First-principles data

Within rev-vdW-DF2, CH2CH2I on O/Ru(0001) at an O precoverage of 9.8 atoms/nm² (surface cell area 1.02 nm²) is found to have a shortest C–Ru bond length between adsorbate and surface of 2.18 Å, a shortest I–Ru bond length between adsorbate and surface of 2.69 Å, a length of the longest C-H bond within the adsorbed species of 1.10 Å, an intra-adsorbate C–C bond length of 1.50 Å and a C–I bond length in the adsorbate of 2.20 Å.